Simulation summary

| formula | symmetry | case | method | theoretical energy band gap [eV] | expt. |
|---|---|---|---|---|---|
| La2IrAg | No. 11 | - | HSE | 0.00 | - |
| Pd2Ga3 | No. 164 | - | HSE12s | 0.00 | - |
| Pb4CGe3 | No. 115 | +1.5% equibiaxial strain in (001) | HSEsol | 0.00 | - |
| D03 triiron silicide | - | -3.6% uniaxial strain parallel to [110] | GGA-PBEsol | 0.00 | unstrained Fe3Si (Fm-3m): band gap 0 eV (metallic, no gap) |
| InGaAlAs3 | P3m1 | -3% uniaxial strain along [0001] | LDA (VWN) | 0.20 | - |
| AlBP2 | Pmn21 | - | rev-vdW-DF2 | 0.67 | - |
| ScInS2 | No. 160 | -2.4% equibiaxial strain in (0001) | SG4 | 0.00 | - |
| MoSi | No. 221 | - | LAK | 0.00 | - |
| BaMnGa2Ge | No. 123 | +1.2% equibiaxial strain in (100) | N12 | 0.00 | - |
| LaCu2Ga3 | No. 191 | - | HISS | 0.00 | - |
| NbZrTa2Si2 | No. 42 | - | DFT-LDA | 0.00 | - |
| fluorite-type PtSn2 | Fm-3m | -1% biaxial strain in the (111) plane | r²SCAN | 0.00 | - |